At the r2SCAN+rVV10 level, lutetium-doped Ga0.75Sc0.25N, hexagonal BN-like polymorph with planarity enforced, 12.5% cation-site doping (cell and ions relaxed to zero stress, single Ga30Sc12Lu6N48 SQS cell) shows an average effective coordination number of Ga of 3.9, an average bond distance of Ga to its bonded neighbors of 1.997 Å, an average effective coordination number of Lu of 4.8, an average bond distance of Lu to its bonded neighbors of 2.202 Å, an average effective coordination number of Sc of 4.7 and an average bond distance of Sc to its bonded neighbors of 2.133 Å.
According to r2SCAN+rVV10, wurtzite GaN with 25% Mg and 8.33% W on the cation sublattice (cell and ions relaxed to zero stress, single Ga32Mg12W4N48 SQS cell) has an average effective coordination number of Ga of 3.8, an average bond distance of Ga to its bonded neighbors of 1.942 Å, an average effective coordination number of W of 3.9, an average bond distance of W to its bonded neighbors of 1.871 Å, an average effective coordination number of Mg of 3.8 and an average bond distance of Mg to its bonded neighbors of 2.052 Å.
At the r2SCAN+rVV10 level, Zn-Zr codoped zincblende GaN with 8.33% and 8.33% of the cations replaced, respectively (cell and ions relaxed to zero stress, single Ga40Zn4Zr4N48 SQS cell) shows an average effective coordination number of Ga of 4.0, an average bond distance of Ga to its bonded neighbors of 1.949 Å, an average effective coordination number of Zr of 4.0, an average bond distance of Zr to its bonded neighbors of 2.056 Å, an average effective coordination number of Zn of 4.0 and an average bond distance of Zn to its bonded neighbors of 2.028 Å.
At the r2SCAN+rVV10 level, rock salt GaN with Mg on 12.5% of the cation sites and Ti on 12.5% of the cation sites (stress-free, one quasi-random Ga36Mg6Ti6N48 cell) shows an average effective coordination number of Ga of 5.9, an average bond distance of Ga to its bonded neighbors of 2.106 Å, an average effective coordination number of Ti of 5.7, an average bond distance of Ti to its bonded neighbors of 2.073 Å, an average effective coordination number of Mg of 6.0 and an average bond distance of Mg to its bonded neighbors of 2.172 Å.
According to r2SCAN+rVV10, rs-GaN doped with 12.5 cat.% Ca and compensated by V_N on 4.17% of the N sites (cell and ions relaxed to zero stress, single Ga42Ca6N46 SQS cell) has an average effective coordination number of Ga of 4.3, an average bond distance of Ga to its bonded neighbors of 2.020 Å, an average effective coordination number of Ca of 5.8, an average bond distance of Ca to its bonded neighbors of 2.417 Å, an average effective coordination number of N of 4.2 and an average bond distance of N to its bonded neighbors of 2.033 Å.
At the r2SCAN+rVV10 level, zinc blende Al0.75Sc0.25N with Ga on 33.3% of the cation sites (stress-free, one quasi-random Al20Ga16Sc12N48 cell) shows an average effective coordination number of Ga of 4.0, an average bond distance of Ga to its bonded neighbors of 1.957 Å, an average effective coordination number of Sc of 4.0, an average bond distance of Sc to its bonded neighbors of 2.066 Å, an average effective coordination number of Al of 4.0 and an average bond distance of Al to its bonded neighbors of 1.908 Å.
According to r2SCAN+rVV10, polar orthorhombic (Pca21) Hf0.5Zr0.5O2 with Ga on 6.25% of the cation sites and compensating vacancies on 1.56% of the O sites ((001) film, -1% epitaxial strain, one Hf15Zr15Ga2O63 SQS supercell) has an average effective coordination number of Ga of 5.1, an average bond distance of Ga to its bonded neighbors of 1.968 Å, an average effective coordination number of Hf of 6.7, an average bond distance of Hf to its bonded neighbors of 2.122 Å, an average effective coordination number of Zr of 6.6 and an average bond distance of Zr to its bonded neighbors of 2.130 Å.
At the r2SCAN+rVV10 level, layered hexagonal (held flat) Ga0.75Sc0.25N with B on 2.08% of the cation sites (stress-free, one quasi-random Ga35Sc12BN48 cell) shows an average effective coordination number of Ga of 3.8, an average bond distance of Ga to its bonded neighbors of 1.970 Å, an average effective coordination number of Sc of 4.6, an average bond distance of Sc to its bonded neighbors of 2.120 Å, an average effective coordination number of B of 3.0 and an average bond distance of B to its bonded neighbors of 1.533 Å.